First-principles data

Q: What does r2SCAN+rVV10 give for an F atom (bonded to 2 W of the surface) of reacted MoF6 (split into F4Mo (on W) and 2 × F (on W)) on bare W(110) (coverage 0.88 per nm²) (remark: other products may be lower)?
A: The minimum adsorbate–substrate bond length d(F–W) is 2.10 angstrom, the largest F(adsorbate)–W(surface) bond distance is 2.13 angstrom and the height along the surface normal, measured from the adsorbate-free slab's topmost heavy atom is 1.6 angstrom.